ordered In0.5GaAl0.5O3 (Pna21) was studied in HSE06, where its formation energy equals -2.13 eV per atom.

Ga4SiS4 (Pa-3) was studied in HISS, where its theoretical band gap by HISS equals 3.47 eV and its theoretical excess of the least direct gap over the band gap by HISS equals 0.05 eV.

Within r²SCAN+rVV10, spinel MgSc2Se4(311) (Fd-3m) is found to have a surface energy of 0.80 J/m².

Within HSE06, the neutral S vacancy in CuHg2AlS4 (I-4) is found to have a change of the net moment by a vacancy of 0.00 μB.

MgB2C2 (I4/mcm) was studied in HSE06, where its theoretical least direct gap equals 2.03 eV, its density equals 2.56 g/cm³ and its energy above competing phases equals 155 meV/atom.

α-Y2Si2O7 was studied in r2SCAN, where its bulk modulus equals 137 GPa. Measurements on Y2Si2O7 (γ, P21/c) find a bulk modulus of 112 GPa (ceramic).

Y2NiRh (Amm2) was studied in r2SCAN, where its density equals 6.82 g/cm³, its energy above competing phases equals 12 meV/atom and its states at Fermi level equals 0.54 per eV per atom.

Mg17CdAl11 (Cm) was studied in r2SCAN, where its net magnetic moment equals 0.00 μB per atom.

BaAg2Bi2 (P4/nmm) was studied in r2SCAN, where its theoretical band gap equals 0.00 eV.

Within r²SCAN+U (on a learned potential's structures, which DFT didn't relax again where its forces were small, with any size correction from that potential's own relaxations), MnAlSiO5 (Pnnm) is found to have a migration barrier for interstitial Cu along the easiest path of 2.957 eV.

AuGa2 (Fm-3m) was studied in r2SCAN, where its net magnetic moment equals 0.00 μB per atom.

Pt2Bi5 (C2/c) was studied in r²SCAN+rVV10, where its shear modulus equals 22 GPa and its Young's modulus equals 61 GPa.

Within r²SCAN+U, ZnMn11O16 (C222) (remark: the magnetic order is undecided) is found to have a largest atomic moment of 4.04 μB, a magnetisation of 0.19 T and a lead of parallel spins over the best other order of -44 meV per magnetic atom.

Within r2SCAN, Sr5Ga3 (I4/mcm) is found to have a shear modulus of 13 GPa and a Young's modulus of 33 GPa.

Within r2SCAN, SrAl2O4 (C2) is found to have a net magnetic moment of 0.00 μB per atom.

Tl4Si5O12 (C2/c) was studied in PBE0, where its theoretical least direct gap equals 4.84 eV, its density equals 5.23 g/cm³ and its energy above competing phases equals -21 meV/atom.

Within r2SCAN, B27 FeB(210) is found to have a surface energy of 2.16 J/m².

Pt6GaGe (I-42m) was studied in r2SCAN, where its net magnetic moment equals 0.00 μB per atom.

Within r2SCAN, MgZr2In5 (Pbam) is found to have a formation energy of -0.34 eV per atom.

Within r²SCAN+rVV10, CaGe3 (I4/mmm) is found to have a volume of 20.5 Å³ per atom.

Within r2SCAN, AuSi (Pnma) is found to have a net magnetic moment of 0.00 μB per atom.

LaAu2In3(31-2) (C2/m) was studied in r2SCAN, where its surface energy equals 0.87 J/m².

The neutral N vacancy in Zr3TaN2 (Cmcm) was studied in r2SCAN, where its change of the net moment by a vacancy equals 0.00 μB.

Ag3BiSe4 (Cm) was studied in r²SCAN+rVV10, where its formation energy equals -0.12 eV per atom.